According to vdW-DF2, orthorhombic BiCrS2Br2 [No. 25] has a magnetization M of 0.5 Bohr magnetons per atom.
According to PBE+D3, Si substituting for N (site 2 of 2) in B3N2P [R32] (1 in 12) (remark: doubtful: it includes the strain energy of another functional's geometry) has a substitutional energy of 3.2 eV.
According to rev-vdW-DF2, orthorhombic CoNiSi2 (010) [No. 26] (11.5 Å film) (remark: doubtful: it includes the strain energy of another functional's geometry) has a surface energy of 3.3 J m⁻².
According to RPBE, YNi2B2C [I4/mmm] (remark: doubtful: it includes the strain energy of another functional's geometry) has a formation energy from the elements of -0.5 eV atom⁻¹.
According to DFT (PBE), rocksalt NbC (001) (9.0 Å film) has a work function φ of 3.6 eV. In experiments on NbC (Fm-3m), the work function is 4.02 eV (298 K).
According to DFT-LDA, hexagonal Y4P2Se3 [No. 187] has a formation energy from the elements of -1.4 eV atom⁻¹.
At the HSE06@PBE level, ilmenite-type MgGeO3 (0001) (9.3 Å film) shows an E_vac − E_VBM of 7.2 eV.
According to DFT (PBEsol), rhombohedral TiHfCN [No. 160] has an average volume per atom of 11 Å³ per atom.
According to HSE06@PBE, a two-dimensional structure of trigonal ordered Ga0.5Al0.5Te [No. 156] (1 layer) (remark: doubtful) has an E_vac − E_VBM of 5.5 eV.
At the optB88-vdW level, the (001) surface of rock-salt ZrN [Fm-3m] (6.8 Å film) shows a work function φ of 2.3 eV. Experimentally, ZrN (Fm-3m) has a work function of 3.9 eV.
At the DFT-LDA level, rhombohedral LiAlPI [No. 160] (remark: doubtful) shows an electronic density of states near the Fermi level (within about 0.2 eV) of 0.154 states/eV per atom.
According to HSE06@PBE, rhombohedral CsGeCl3 [R3m] has a computed E_g of 2.7 eV.
According to PBE+D3(BJ), a two-dimensional structure of monoclinic In2Ga4Se3S3 [No. 8] (2 layers) has a computed E_g^dir of 1.513 eV.
According to DFT-LDA, a two-dimensional structure of monoclinic ordered Sn0.5Ge0.5S [No. 11] (1 layer) has an E_vac − E_VBM of 5.1 eV.
At the DFT (PBE) level, hexagonal ordered Cd0.5Zn0.5 (11-20) [No. 187] (5.8 Å film) shows a nearest-neighbor distance averaged over all atoms of 2.705 Å, a geometric slab thickness excluding atomic radii of 4.439 Å and a minimum interatomic distance of 2.584 Å.
At the PW91 level, a film with its surfaces parallel to the (001) planes of Al2Si2O7 (about 9 Å thick (on the ordered crystal's own axes), with Sc for the outermost Al) shows a conduction band minimum below the vacuum level of 0.4 eV.
At the DFT-LDA level, rhombohedral Li2Si [No. 166] (remark: doubtful: it includes the strain energy of another functional's geometry) shows a formation energy from the elements of -0.3 eV atom⁻¹.
At the PET-OMat-S (machine-learned potential) level, the neutral sulfur vacancy (V(S)) in zincblende ZnS [No. 216] (32-atom cell, S-rich) shows an E_form of 3.7 eV.
At the DFT (PBE) level, a film with its surfaces parallel to the (111) planes of La2MnGa6 (about 10 Å thick (on the ordered crystal's own axes), with Cd for the outermost Ga) shows a computed E_g of 0.0 eV.
At the DFT (PBE) level, C substituting for N (next to 2 B) in a sheet of AlBN2 (1 in 16) shows a conduction band minimum below the vacuum level of 4.0 eV.
According to r2SCAN meta-GGA, a two-dimensional structure of orthorhombic BAs [No. 42] (3 layers) has an E_vac − E_VBM of 4.9 eV.
At the DFT (PBEsol) level, the (11-20) surface of Li4Ag2PbBi [R3m] (4.7 Å film) shows a computed E_g of 0.0 eV.
At the PET-OMat-S (machine-learned potential) level, orthorhombic ordered Hf0.5Ti0.5Si2 (110) [No. 22] (4.2 Å film) shows a surface energy of 1.8 J m⁻².
At the PBE+D3(BJ) level, iodine at a substitutional site (I(Te)) in Te-I (1 in 27) (remark: doubtful) shows a substitutional energy of -0.1 eV.